With DFT-PBEsol, we obtain for the (100) surface of GaIn4Sb5 in Imm2 (film 6.8 angstroms in thickness) (remark: doubtful: the gap is so narrow that the bands may be crossed or inverted) a calculated band-gap energy of 0.12 eV. Experiment gives bulk Ga0.2In0.8Sb (alloy, F-43m) a band gap of 0.23 eV (polycrystal, 300 K, electrical and optical).
Calculations on the neutral point defect V_B (site 1 of 3) in B4Y in P4/mbm (40-atom supercell, Y-rich conditions) with DFT-PBE yield a defect formation energy of 2.03 eV.
Calculations on Ge3Ir4Ni2Pd2Si5 in Pm with PET-OMat-S (machine-learned potential) yield a bulk modulus of 166 GPa.
With DFT-PBEsol, we obtain for the (010) surface of Sb4Te5Se in Cm (8.5 Å film) a valence band maximum below the vacuum level of 4.87 eV.
With MACE-MPA-0 (machine-learned potential), we obtain for the (11-20) surface of CoIrSi4 in R-3m (film 5.8 angstroms in thickness) a γ_surf of 1.50 J/m².
Calculations on a sheet of SnPtS4 in P2/m (1 layer) with PBE+D3(BJ) yield a calculated band-gap energy of 1.21 eV.
Calculations on CoSi in Pnma with DFT (LDA) yield a cell volume per atom of 11.1 Å³ per atom.
With PET-OMAD-S (machine-learned potential), we obtain for rocksalt SeSr an aggregate compressional wave velocity V_P of 4.045 km s⁻¹, a v_t (polycrystal) of 2.396 km s⁻¹ and a Debye characteristic temperature from elastic data of 254.9 K.